Within DFT-PBEsol, AuLa4LiO8 in Cmmm, orthorhombic (+4.5% uniaxial strain along [001]) is found to have an elastic strain energy of 20.99 meV per atom and a uniaxial stress (tension positive) of 10.37 GPa.
fluorite-type NiSi2 (+2% biaxial strain in the (110) plane) was studied in GFN1-xTB (tight binding), where its elastic strain energy equals 3.079 meV per atom and its average in-plane normal stress (+ tensile, − compressive) equals 1.520 GPa.
Within PET-MAD-S 1.6 (machine-learned potential), TlCsF3 in Fm-3m, cubic (+2% biaxial strain in the (001) plane, other dimensions held) is found to have an elastic strain energy of 4.285 meV per atom and an average in-plane normal stress (+ tensile, − compressive) of 1.486 GPa.
Within PET-OMAD-S (machine-learned potential), Sn2Pb2SeSTe2 in Pm, monoclinic (-0.5% biaxial strain in the (001) plane) is found to have an elastic strain energy of 0.245 meV per atom and an average in-plane normal stress (+ tensile, − compressive) of -0.244 GPa.
Within SevenNet-l3i5 (machine-learned potential), Sn2ZnCdO6 in R3, rhombohedral (-1.5% biaxial strain in the (10-10) plane) is found to have an elastic strain energy of 3.433 meV per atom and an average in-plane normal stress (+ tensile, − compressive) of -2.923 GPa.
Cu3Pt3Co in Imm2, orthorhombic (+1.5% biaxial strain in the (001) plane) was studied in EAM (force field), where its elastic strain energy equals 4.762 meV per atom and its average in-plane normal stress (+ tensile, − compressive) equals 3.931 GPa.
Within DFT-PBE, GeSiN2O in Cc, monoclinic (+1% biaxial strain in the (100) plane) is found to have an elastic strain energy of 1.732 meV per atom and an average in-plane normal stress (+ tensile, − compressive) of 2.350 GPa.
ordered Mo0.5W0.5N in P3m1, trigonal (-1% biaxial strain in the (10-10) plane) was studied in PET-OMAD-S (machine-learned potential), where its elastic strain energy equals 3.533 meV per atom and its average in-plane normal stress (+ tensile, − compressive) equals -5.923 GPa.
Within DFT-r2SCAN, TaNbO4 in Pmmm (+2.4% uniaxial strain along [010]) (remark: doubtful) is found to have an elastic strain energy of 9.713 meV per atom.
Within MACE-MPA-0 (machine-learned potential), NiRhCo2P2 in P-62m, hexagonal (+2% uniaxial strain along [0001]) is found to have an elastic strain energy of 1.913 meV per atom and a uniaxial stress (tension positive) of 2.778 GPa.
chalcopyrite CdSiAs2 in I-42d (+4.5% biaxial strain in the (001) plane, other dimensions held) was studied in PET-OMat-S+D3(BJ) (machine-learned potential), where its elastic strain energy equals 39.67 meV per atom and its average in-plane normal stress (+ tensile, − compressive) equals 5.295 GPa.
CuCo4Ru in C2/m, monoclinic (+2.4% uniaxial strain along [100], other dimensions held) was studied in MACE-MPA-0 (machine-learned potential), where its elastic strain energy equals 6.853 meV per atom and its uniaxial stress (tension positive) equals 7.587 GPa.
Within SevenNet-l3i5 (machine-learned potential), Ni5Co3Si8 in Pm, monoclinic (+1% uniaxial strain along [001]) is found to have an elastic strain energy of 0.293 meV per atom and a uniaxial stress (tension positive) of 0.794 GPa.
Hf4C3N in Pm-3m, cubic (+1.6% biaxial strain in the (001) plane) was studied in CHGNet 0.3.0 (machine-learned potential), where its elastic strain energy equals 8.120 meV per atom and its average in-plane normal stress (+ tensile, − compressive) equals 5.922 GPa.
Within DFT-PBEsol, AuSbV2O7 in C2, monoclinic (+1.5% biaxial strain in the (001) plane) is found to have an elastic strain energy of 0.912 meV per atom and an average in-plane normal stress (+ tensile, − compressive) of 0.922 GPa.
GaAlPAs in Pmm2 (+0.5% biaxial strain in the (001) plane) was studied in GFN1-xTB (tight binding), where its elastic strain energy equals 0.335 meV per atom and its average in-plane normal stress (+ tensile, − compressive) equals 0.463 GPa.
Li2SiO3 in Cmc21 (-2.4% biaxial strain in the (001) plane) was studied in PET-MAD-S 1.6+D3(BJ) (machine-learned potential), where its elastic strain energy equals 6.664 meV per atom and its average in-plane normal stress (+ tensile, − compressive) equals -4.839 GPa.
A 2D sheet of MoO3 (+1.5% biaxial strain in its plane) was studied in PET-OMAD-S (machine-learned potential), where its elastic strain energy equals 3.699 meV per atom and its mean normal membrane stress (tension positive) equals 2.124 N/m.
Cu3Au-type Au3Pd (-1.5% uniaxial strain along [001]) was studied in DFT-PBEsol, where its elastic strain energy equals 0.718 meV per atom and its uniaxial stress (tension positive) equals -0.775 GPa.
ordered Sn0.75Si0.25C in P-43m, cubic (+1% biaxial strain in the (001) plane) was studied in PET-OMat-S (machine-learned potential), where its elastic strain energy equals 2.296 meV per atom and its average in-plane normal stress (+ tensile, − compressive) equals 2.467 GPa.
Within DFT-r2SCAN, VW3 in Cmmm (+2.4% biaxial strain in the (010) plane) (remark: doubtful) is found to have an elastic strain energy of 22.71 meV per atom.
Within r2SCAN+D3(BJ), ZnSe in P4/nmm, tetragonal (+1.5% biaxial strain in the (001) plane) is found to have an elastic strain energy of 2.229 meV per atom and an average in-plane normal stress (+ tensile, − compressive) of 1.051 GPa.
monoclinic WO3 in P2_1/c, monoclinic (-0.8% uniaxial strain along [100]) was studied in DFT-PBE, where its elastic strain energy equals 0.300 meV per atom and its uniaxial stress (tension positive) equals -0.646 GPa.
Within PET-MAD-S 1.6 (machine-learned potential), ordered Mg0.5Cd0.5F2 in Cmmm, orthorhombic (+1% biaxial strain in the (001) plane, other dimensions held) is found to have an elastic strain energy of 1.616 meV per atom and an average in-plane normal stress (+ tensile, − compressive) of 1.950 GPa.